Simulation summary

| Compound | Space group | Case | Method | Result |
|---|---|---|---|---|
| Ca-Al compound CaAl3 | Cmcm | (041) surface | r²SCAN | work function 3.39 eV |
| Cs4SrHgF8 | P4/mbm | - | HSE | calculated least direct gap 4.04 eV; calculated band gap with spin-orbit coupling 3.93 eV |